Crystal; Space group; System; Method; Result
NaFeF3; Pnma; (100) surface, 11.3 Å film; r2SCAN; magnetic moment 0.80 μB/atom
SrAuBi2; P4/nmm, #129; -; HSE06; density of states within about 0.2 eV of the Fermi level 0.444 states/eV per atom
AuGaS2; Cc, #9; -; PET-MAD-S 1.6+D3(BJ) (machine-learned potential); volume 21.0 Å³/atom
Ga2Al2PSb3; Cm; (010) surface, 4.2 Å film; r2SCAN; surface energy 0.51 J/m2